Ge2As2Se5 in P-3m1, O at an interstitial site by the study of a defect (r2SCAN+rVV10, against HSE06's band edges) -> ΔHf of the defect at EF = E_VBM + Eg/2 in its most favorable growth limit 1.17 eV, energy to form the interstitial from its elemental reservoir at a mid-gap Fermi level -1.47 eV
ZnPdY in Pnma by DFT (r2SCAN) -> mean atomic volume 19.4 Å³ per atom
zircon-type CeSiO4 by HSE06 (on a learned potential's structures, which DFT didn't relax again where its forces were small, with any size correction from that potential's own relaxations, and in HSE06's lattice) -> HSE06-calculated migration energy Em of H_i along the easiest route 0.373 eV
V16N in P4/mmm, no spin by DFT (r2SCAN) -> formation energy per atom -0.18 eV per atom
NdFe3(BO3)4 in R32 by r2SCAN+U -> theoretical density 4.45 g/cm3, decomposition energy ΔEd (compound minus competing phases) 15 meV per atom
YSrCl5 in C2/c by hybrid DFT (HSE06) -> calculated lowest direct bandgap 5.37 eV
Ag2GeTeS2 in Cc by r2SCAN+rVV10 -> net spin moment 0.00 μB per atom
La31Ca in Pm-3m by DFT (r2SCAN) -> shear modulus 15 GPa, elastic modulus (E) 36 GPa
scheelite-type BaMoO4 in I41/a by r2SCAN+U -> formation energy per atom -2.67 eV per atom [experimental value: formation enthalpy = -373.8 kcal/mol (298 K)]
wolframite-type MgWO4 in P2/c by r2SCAN+rVV10 -> formation energy per atom -2.71 eV per atom [experimental value: formation enthalpy = -366.3 kcal/mol, or -2.647 eV/atom (298 K)]
(110) NbRuSr2O6 surface in I4/m, slab: large by DFT (r2SCAN) -> H adsorption energy (r2SCAN) -0.543 eV
(112) Pd5DyGe surface in P4/mmm, sites: 2 by RPA, on RPBE's structures -> RPA adsorption energy of H -0.85 eV, RPA adsorption energy of CO -1.41 eV, RPA adsorption energy of H relative to that of CO 0.56 eV